Simulation summary

At the mBEEF level, Ge4 Ir5 Ru1 Ta2 (I4/mmm) (biaxial ε∥ = +1.6%, (001) plane) shows a density of states within about 0.4 eV of the Fermi level of 0.534 states/eV per atom.